Relaxed structures from a DFT study of interstitial H in amorphous In-Nb oxide (In:Nb = 5:1)

They can include metastable forms and reference structures, such as a clean host or a free molecule. Learned potentials proposed many of the starting structures, and made any amorphous part.

A periodic cell (HIn50Nb10O100, charge -1), relaxed in r2SCAN:
161
Lattice="12.8415 0 0 0 12.8415 0 0 0 12.8415" pbc="T T T"
O 5.877 1.647 0.288
O 7.146 8.883 0.355
O 5.293 4.678 0.674
O 8.263 5.943 0.707
O 4.242 8.082 0.679
O 12.361 5.359 0.846
In 9.327 4.09 0.937
In 1.423 4.303 0.885
O 12.661 1.303 1.005
O 2.816 2.746 1.034
In 0.583 11.505 1
In 9.816 12.429 1.01
O 12.562 9.474 1.102
H 2.203 10.15 1.174
O 7.564 12.327 1.17
O 2.46 12.61 1.2
O 9.768 10.312 1.302
O 2.367 6.052 1.447
In 1.388 7.948 1.618
In 7.586 10.304 1.818
In 3.706 10.96 1.969
In 6.714 1.38 2.127
O 7.658 3.401 2.107
O 10.23 6.996 2.273
In 3.391 1.321 2.404
In 11.591 2.218 2.528
O 6.328 6.645 2.52
Nb 8.287 6.851 2.528
In 11.167 8.855 2.519
O 5.554 10.013 2.644
O 5.048 12.793 2.6
O 10.019 0.808 2.651
O 0.398 3.674 2.695
O 10.42 3.957 2.715
In 5.685 4.624 2.77
In 4.733 7.979 2.761
In 11.87 5.614 2.883
O 5.002 2.652 3.043
O 2.761 8.801 2.982
O 12.774 11.659 2.978
O 12.775 7.505 3.105
O 8.159 8.676 3.077
O 4.123 5.89 3.712
O 8.541 5.667 3.849
O 7.937 11.491 3.896
In 8.558 3.55 4.022
O 7.363 1.47 4.098
O 12.565 1.32 4.194
O 3.454 11.32 4.196
In 5.715 11.526 4.233
O 10.568 9.541 4.317
O 2.732 1.525 4.388
In 1.184 3.017 4.453
In 9.104 0.438 4.583
Nb 12.535 12.319 4.657
O 6.589 4.056 4.809
O 12.367 4.959 4.927
O 4.499 8.327 4.931
In 2.534 9.535 4.949
In 8.535 9.752 4.887
In 5.554 2.159 5.01
O 9.801 2.477 5.224
O 2.519 4.518 5.299
O 0.51 10.253 5.378
O 10.807 12.118 5.352
Nb 3.606 6.228 5.467
O 7.649 7.724 5.594
O 6.449 10.097 5.712
O 5.307 0.177 5.784
In 3.081 12.786 5.814
O 2.271 7.535 5.851
In 11.676 8.977 5.92
O 10.461 6.872 5.955
O 5.457 6.394 6.132
O 0.864 12.746 6.131
Nb 5.816 8.401 6.361
O 0.995 2.782 6.514
O 4.559 3.148 6.587
Nb 12.018 5.634 6.587
O 8.616 0.375 6.673
In 6.608 4.755 6.777
O 9.451 9.378 6.794
O 2.898 10.857 6.813
Nb 8.96 7.47 6.953
O 12.63 7.502 7.041
Nb 2.823 3.563 7.084
In 9.664 2.658 7.315
O 3.343 5.503 7.35
O 7.604 3.032 7.435
O 11.3 1.237 7.508
O 2.665 1.337 7.53
O 10.755 4.588 7.482
In 0.917 10.833 7.511
In 10.228 12.084 7.522
In 6.744 12.636 7.489
O 11.689 10.378 7.574
O 0.661 5.186 7.705
O 8.26 5.852 7.75
O 4.552 8.45 7.712
Nb 0.349 1.396 7.815
In 1.744 7.167 7.929
O 7.173 8.281 7.986
O 5.566 11.088 8.265
O 8.352 11.418 8.506
O 5.685 1.192 8.594
O 5.81 5.052 8.692
O 1.691 9.187 8.718
O 0.522 12.541 8.723
O 9.95 7.594 8.752
In 3.749 10.163 8.751
O 2.857 3.568 9.005
O 0.371 2.592 9.139
In 3.772 0.891 9.225
In 10.712 9.475 9.249
In 6.789 2.76 9.336
In 7.011 10.046 9.258
In 9.916 5.504 9.411
In 6.645 6.803 9.425
O 9.578 3.417 9.519
O 10.734 11.806 9.592
O 3.057 11.879 9.739
In 0.886 4.565 9.848
O 2.158 6.308 9.784
In 4.03 5.121 9.873
O 8.25 1.293 9.95
O 11.86 5.577 10.286
In 8.855 12.034 10.532
O 6.706 8.555 10.608
O 12.298 9.636 10.589
In 12.587 11.932 10.624
O 11.288 1.506 10.713
O 8.242 6.16 10.704
O 3.721 9.191 10.669
O 5.689 3.579 10.858
In 1.623 9.028 10.903
O 9.371 9.843 10.907
O 6.909 11.412 10.988
Nb 9.525 2.246 11.096
O 5.308 6.347 11.158
O 4.027 1.111 11.277
O 0.953 0.703 11.425
O 3.076 4.569 11.733
O 0.57 3.587 11.823
In 8.468 8.037 11.831
O 1.305 10.945 11.838
In 2.896 12.286 11.84
O 8.354 3.51 11.987
O 9.182 0.532 12.115
Nb 12.563 1.949 12.086
In 6.826 5.005 12.065
In 12.134 6.567 12.078
In 5.278 9.206 12.092
O 1.085 7.624 12.311
O 10.486 7.767 12.289
In 4.322 2.91 12.402
In 11.068 9.775 12.399
In 6.11 12.636 12.367
O 11.605 11.857 12.638
O 10.695 2.812 12.752
In 3.868 6.176 12.838
O 4.609 11.183 12.77

A periodic cell (HIn50Nb10O100, charge -1), relaxed in HSE06:
161
Lattice="12.8415 0 0 0 12.8415 0 0 0 12.8415" pbc="T T T"
In 3.912 6.126 0.013
O 5.794 1.573 0.307
O 7.145 8.912 0.33
O 5.329 4.643 0.674
O 8.255 5.889 0.744
O 4.254 8.039 0.676
In 9.301 4.039 0.947
In 1.404 4.273 0.914
O 12.374 5.354 0.854
O 12.656 1.446 0.992
O 2.847 2.774 1.026
In 0.628 11.455 1.019
In 9.826 12.422 1.009
O 12.567 9.47 1.139
O 7.57 12.316 1.188
O 2.475 12.638 1.171
H 2.24 10.172 1.269
O 9.768 10.315 1.3
O 2.368 6.017 1.397
In 1.38 7.883 1.621
In 7.599 10.284 1.823
In 3.744 11.017 1.956
In 6.693 1.373 2.128
O 7.657 3.351 2.123
O 10.207 6.975 2.288
In 3.405 1.339 2.378
O 6.315 6.633 2.527
Nb 8.273 6.81 2.524
In 11.161 8.813 2.517
In 11.599 2.209 2.581
O 5.547 10.008 2.628
O 5.036 12.781 2.612
O 10.046 0.778 2.66
O 0.402 3.685 2.746
O 10.411 3.923 2.706
In 5.676 4.614 2.779
In 4.723 7.98 2.757
In 11.847 5.587 2.879
O 2.729 8.703 2.998
O 12.825 11.718 2.986
O 5.011 2.646 3.067
O 12.756 7.462 3.069
O 8.144 8.636 3.06
O 4.121 5.86 3.719
O 8.52 5.631 3.83
O 7.923 11.451 3.89
In 8.543 3.524 4.033
O 7.359 1.434 4.088
O 12.568 1.33 4.228
O 3.459 11.28 4.195
In 5.712 11.498 4.232
O 10.556 9.519 4.296
O 2.724 1.48 4.352
In 1.22 2.984 4.463
In 9.099 0.409 4.572
Nb 12.549 12.325 4.663
O 6.603 4.028 4.852
O 12.295 5.01 4.939
O 4.496 8.302 4.925
In 2.513 9.514 4.927
In 8.518 9.71 4.862
In 5.574 2.142 5.019
O 9.762 2.46 5.249
O 2.536 4.49 5.288
O 10.831 12.121 5.343
O 0.497 10.276 5.377
Nb 3.603 6.221 5.456
O 7.64 7.71 5.62
O 6.426 10.064 5.696
O 5.301 0.156 5.765
In 3.079 12.764 5.796
O 2.278 7.528 5.85
In 11.637 9.036 5.929
O 10.4 6.887 5.998
O 5.444 6.381 6.118
O 0.864 12.757 6.133
Nb 5.805 8.379 6.35
O 1.025 2.786 6.525
O 8.593 0.289 6.629
O 4.568 3.116 6.591
Nb 11.967 5.687 6.576
In 6.611 4.764 6.81
O 9.437 9.391 6.759
O 2.874 10.853 6.809
Nb 8.934 7.509 6.994
O 12.604 7.543 6.984
Nb 2.849 3.556 7.071
In 9.704 2.721 7.328
O 3.324 5.493 7.3
O 2.677 1.32 7.525
O 11.309 1.261 7.507
O 7.649 3.076 7.498
O 10.732 4.631 7.493
In 0.909 10.847 7.516
In 10.226 12.109 7.524
In 6.746 12.585 7.458
O 11.676 10.404 7.585
O 0.591 5.247 7.701
O 4.554 8.463 7.683
Nb 0.359 1.4 7.815
O 8.248 5.892 7.794
In 1.704 7.179 7.902
O 7.154 8.306 7.991
O 5.554 11.083 8.268
O 8.367 11.406 8.523
O 5.717 1.15 8.569
O 5.765 5.136 8.681
O 1.669 9.189 8.717
In 3.737 10.142 8.739
O 0.522 12.557 8.727
O 9.941 7.653 8.77
O 2.834 3.616 8.96
O 0.374 2.596 9.116
In 3.805 0.829 9.181
In 10.72 9.521 9.278
In 7.001 10.069 9.267
In 6.812 2.687 9.351
In 9.917 5.544 9.429
In 6.66 6.821 9.445
O 9.627 3.455 9.562
O 10.744 11.831 9.593
O 2.146 6.31 9.741
O 3.074 11.852 9.742
In 0.861 4.59 9.804
O 8.316 1.3 9.933
In 4.016 5.16 9.852
O 11.853 5.61 10.298
In 8.875 12.063 10.532
O 6.705 8.582 10.607
O 12.303 9.687 10.604
O 11.299 1.516 10.721
O 8.258 6.2 10.728
O 3.712 9.166 10.656
In 12.585 11.963 10.65
O 5.744 3.564 10.835
In 1.62 9.047 10.908
O 9.401 9.878 10.938
O 6.934 11.464 10.961
Nb 9.555 2.268 11.091
O 3.962 1.154 11.212
O 5.339 6.34 11.173
O 0.925 0.719 11.444
O 3.144 4.568 11.691
O 0.601 3.615 11.795
In 8.48 8.095 11.817
In 2.893 12.324 11.828
O 1.331 10.955 11.852
O 8.343 3.479 11.995
In 6.842 4.994 12.049
O 9.212 0.546 12.126
Nb 12.568 2.003 12.073
In 12.12 6.563 12.099
In 5.252 9.169 12.09
O 1.04 7.66 12.312
O 10.49 7.789 12.304
In 4.33 2.902 12.353
In 11.096 9.787 12.424
In 6.142 12.577 12.412
O 10.706 2.884 12.684
O 4.608 11.169 12.745
O 11.643 11.857 12.684

A periodic cell (HIn50Nb10O100, charge -1), relaxed in r2SCAN:
161
Lattice="12.8415 0 0 0 12.8415 0 0 0 12.8415" pbc="T T T"
O 4.576 11.081 0.012
O 6.014 1.659 0.25
O 10.646 2.359 0.227
O 7.262 8.863 0.473
In 1.62 4.142 0.732
O 5.319 4.641 0.679
O 11.539 5.137 0.674
O 8.302 6.013 0.732
O 4.495 7.988 0.674
In 9.585 4.247 0.888
O 2.048 6.154 0.904
O 0.043 1.252 1.013
O 2.954 2.587 0.969
In 9.79 12.473 1.033
In 0.431 11.87 1.093
O 12.652 9.643 1.178
O 7.589 12.351 1.252
O 2.504 12.478 1.337
O 9.852 10.348 1.414
In 1.432 8.121 1.459
In 7.687 10.323 1.879
In 6.737 1.458 2.139
O 7.722 3.453 2.077
In 3.848 11.016 2.059
In 11.557 2.236 2.326
O 10.265 7.06 2.408
In 3.434 1.3 2.497
O 0.457 3.804 2.494
O 6.382 6.605 2.628
Nb 8.331 6.869 2.589
In 11.252 8.888 2.55
O 5.11 12.813 2.602
In 4.89 8.057 2.701
O 2.803 9.186 2.672
O 5.675 10.068 2.704
O 10.293 0.575 2.792
O 10.44 3.92 2.807
In 5.745 4.597 2.766
In 11.892 5.593 2.753
O 0.045 7.436 2.873
O 5.033 2.637 3.141
O 0.104 11.723 3.145
O 8.147 8.684 3.16
O 3.983 5.916 3.448
O 8.61 5.685 3.9
In 8.617 3.575 4.002
O 7.973 11.5 4.01
O 7.431 1.474 4.086
O 12.452 1.598 4.162
O 2.544 1.484 4.345
O 3.553 11.355 4.281
In 5.786 11.587 4.3
In 1.109 3.134 4.382
O 10.585 9.46 4.374
In 9.127 0.429 4.633
Nb 12.419 12.629 4.619
O 6.621 4.12 4.768
O 4.43 8.335 4.752
O 12.361 4.927 4.881
In 2.553 9.558 4.866
In 8.548 9.735 4.94
In 5.733 2.205 5.138
O 9.777 2.434 5.234
O 2.514 4.488 5.179
Nb 3.54 6.194 5.239
O 10.785 12.099 5.41
O 0.581 9.962 5.473
O 2.201 7.465 5.597
O 7.612 7.691 5.636
O 5.356 0.226 5.808
O 6.385 10.091 5.767
In 3.07 12.82 5.826
O 5.355 6.379 5.957
In 11.679 8.884 5.967
O 0.777 12.714 6.046
O 10.388 6.831 6.07
Nb 5.733 8.378 6.293
O 1.061 2.715 6.484
O 4.502 3.176 6.556
Nb 11.931 5.534 6.565
In 6.57 4.847 6.731
O 8.659 0.385 6.801
O 2.822 10.897 6.848
O 9.369 9.383 6.853
O 12.609 7.363 7.044
Nb 8.895 7.506 7.034
Nb 2.79 3.579 7.071
O 7.455 2.997 7.196
O 3.259 5.539 7.228
In 9.56 2.549 7.295
O 4.318 8.509 7.444
O 11.343 1.22 7.464
O 10.678 4.467 7.46
In 0.85 10.721 7.466
O 2.679 1.202 7.603
O 0.599 5.08 7.65
O 11.633 10.274 7.619
In 10.26 12.053 7.562
In 6.763 12.658 7.57
In 1.784 7.054 7.735
Nb 0.387 1.332 7.809
O 8.189 5.851 7.802
O 6.92 8.267 7.978
O 5.256 11.436 8.393
O 5.677 1.31 8.527
O 8.13 11.256 8.571
O 5.763 5.093 8.655
O 1.639 8.975 8.732
In 3.556 10.078 8.738
O 0.451 12.441 8.658
O 9.838 7.591 8.834
O 2.76 3.66 8.965
In 3.963 0.409 9.141
O 0.374 2.509 9.144
In 6.846 2.84 9.228
In 10.608 9.47 9.33
In 6.557 10.013 9.335
O 9.131 3.289 9.418
In 9.758 5.337 9.361
In 6.67 6.794 9.515
O 10.677 11.812 9.603
In 0.746 4.507 9.77
O 2.066 6.286 9.759
In 4.04 5.052 9.892
O 2.796 11.698 9.861
O 8.082 1.141 10.013
O 11.635 5.254 10.24
O 4.71 9.235 10.205
In 8.743 11.84 10.539
O 12.302 9.666 10.585
In 12.671 11.814 10.598
O 11.138 1.759 10.66
In 1.016 8.077 10.653
O 7.103 8.461 10.669
O 5.767 3.573 10.838
O 8.244 5.998 10.762
Nb 9.334 2.081 11.139
O 5.285 6.312 11.149
O 9.48 9.878 11.089
O 6.822 11.233 11.158
O 0.815 0.725 11.325
O 4.189 0.863 11.271
O 3.13 4.446 11.759
O 0.484 3.562 11.861
In 2.897 12.204 11.923
In 12.037 6.4 11.991
In 8.598 7.927 11.974
O 9.075 0.398 12.083
Nb 12.463 1.913 12.071
O 8.496 3.51 12.066
In 6.889 4.948 12.121
In 5.513 9.195 12.115
O 1.212 11.081 12.138
In 4.427 2.783 12.309
O 2.078 8.737 12.335
H 1.779 9.713 12.293
O 10.576 7.815 12.446
In 6.068 12.598 12.424
In 11.133 9.836 12.481
O 11.525 11.979 12.623
In 3.945 6.145 12.831

A periodic cell (HIn50Nb10O100, charge -1), relaxed in HSE06:
161
Lattice="12.8415 0 0 0 12.8415 0 0 0 12.8415" pbc="T T T"
In 3.984 6.113 0.015
O 4.581 11.066 0.026
O 10.657 2.386 0.21
O 5.981 1.614 0.273
O 7.249 8.882 0.441
In 1.641 4.14 0.733
O 5.359 4.63 0.686
O 11.52 5.159 0.667
O 4.491 7.971 0.686
O 8.301 5.991 0.769
In 9.588 4.253 0.896
O 2.081 6.143 0.892
O 0.032 1.268 1.002
O 2.979 2.597 0.971
In 9.79 12.445 1.045
In 0.438 11.88 1.087
O 12.652 9.644 1.185
O 7.592 12.329 1.263
O 2.515 12.465 1.339
In 1.45 8.112 1.448
O 9.84 10.334 1.411
In 7.685 10.3 1.873
In 6.732 1.454 2.149
O 7.715 3.427 2.104
In 3.845 11.011 2.078
In 11.553 2.231 2.321
O 10.258 7.051 2.437
In 3.445 1.295 2.481
O 0.473 3.812 2.496
In 11.26 8.864 2.538
O 6.387 6.602 2.637
Nb 8.336 6.843 2.589
O 5.105 12.806 2.618
In 11.895 5.58 2.742
In 4.906 8.056 2.706
O 2.802 9.183 2.671
O 5.675 10.065 2.699
O 10.273 0.589 2.781
O 10.441 3.905 2.797
In 5.768 4.591 2.777
O 0.046 7.412 2.814
O 5.038 2.638 3.142
O 8.137 8.661 3.143
O 0.096 11.777 3.141
O 3.999 5.904 3.459
O 8.598 5.66 3.884
In 8.613 3.562 4.007
O 7.975 11.484 4.035
O 7.415 1.447 4.093
O 12.454 1.63 4.156
O 2.553 1.465 4.323
O 3.562 11.332 4.295
In 5.793 11.577 4.302
In 1.143 3.127 4.37
O 10.593 9.442 4.354
In 9.116 0.42 4.639
Nb 12.423 12.672 4.608
O 6.627 4.095 4.806
O 4.431 8.306 4.75
O 12.317 4.959 4.882
In 2.559 9.543 4.871
In 8.55 9.701 4.915
In 5.712 2.195 5.121
O 9.744 2.422 5.245
O 2.526 4.491 5.16
Nb 3.551 6.202 5.229
O 10.806 12.132 5.396
O 0.595 9.94 5.491
O 2.216 7.461 5.594
O 7.611 7.675 5.658
O 6.371 10.055 5.733
O 5.361 0.219 5.803
In 3.075 12.804 5.821
O 5.345 6.368 5.966
In 11.662 8.919 5.969
O 0.777 12.723 6.023
O 10.337 6.819 6.107
Nb 5.745 8.364 6.291
O 1.106 2.72 6.479
Nb 11.88 5.553 6.549
O 4.49 3.157 6.552
O 8.678 0.379 6.821
In 6.563 4.841 6.766
O 9.371 9.377 6.815
O 2.811 10.895 6.852
O 12.577 7.371 6.994
Nb 2.803 3.61 7.054
Nb 8.877 7.528 7.069
O 3.223 5.548 7.194
In 9.574 2.563 7.302
O 7.481 3.03 7.269
O 4.353 8.535 7.434
O 11.389 1.243 7.45
O 10.655 4.473 7.457
In 0.851 10.716 7.466
O 2.675 1.151 7.608
O 0.537 5.108 7.641
O 11.626 10.301 7.615
In 10.32 12.114 7.559
In 6.775 12.634 7.569
In 1.733 7.042 7.71
Nb 0.434 1.329 7.805
O 8.173 5.872 7.841
O 6.922 8.28 7.977
O 5.255 11.422 8.374
O 5.702 1.272 8.543
O 8.114 11.253 8.589
O 0.454 12.441 8.649
O 5.704 5.163 8.651
O 1.634 8.954 8.721
In 3.556 10.067 8.727
O 9.825 7.64 8.84
O 2.76 3.686 8.929
In 3.976 0.387 9.135
O 0.403 2.51 9.114
In 6.876 2.78 9.264
In 10.605 9.509 9.33
In 6.546 10.027 9.348
In 9.732 5.33 9.366
O 9.153 3.283 9.458
In 6.662 6.801 9.518
O 10.675 11.835 9.595
In 0.703 4.52 9.733
O 2.034 6.272 9.737
In 4.02 5.066 9.901
O 2.82 11.682 9.86
O 8.116 1.148 10.054
O 11.607 5.263 10.236
O 4.702 9.261 10.216
In 8.742 11.865 10.535
In 1 8.068 10.647
O 12.297 9.687 10.58
In 12.661 11.828 10.601
O 11.147 1.805 10.669
O 7.083 8.468 10.659
O 5.804 3.564 10.835
O 8.24 6.02 10.774
O 9.49 9.907 11.087
O 6.83 11.265 11.149
Nb 9.36 2.091 11.172
O 5.287 6.304 11.164
O 0.754 0.745 11.312
O 4.162 0.861 11.26
O 3.176 4.431 11.761
O 0.503 3.575 11.861
In 8.593 7.983 11.942
In 2.929 12.167 11.914
In 12.002 6.412 11.979
O 9.116 0.404 12.098
Nb 12.463 1.948 12.076
O 8.505 3.509 12.088
In 6.902 4.947 12.111
In 5.486 9.168 12.116
O 1.213 11.113 12.132
In 4.442 2.764 12.291
O 2.045 8.75 12.327
H 1.748 9.716 12.288
O 10.55 7.831 12.446
In 11.142 9.837 12.483
In 6.083 12.56 12.467
O 11.527 11.957 12.647
